Within PET-OMat-S (machine-learned potential), Ru3RhAu4 (C222) is found to have a mean atomic volume of 15.7 A^3/atom.